SrCaTi2O6 (P4/mmm), on the lattice of SrCaHf2O6; rSCAN (remark: doubtful); effective mass of electrons 0.70 m₀